{"compound": "Si4C3Ge", "space_group": "Cm", "system": "+2.4% shear strain between [100] and [010]", "method": "DFT (PBE)", "mean nearest-neighbour distance [Å]": 1.969, "smallest first-neighbour distance of germanium [Å]": 2.247, "largest Ge–ligand distance in the first coordination shell [Å]": 2.264}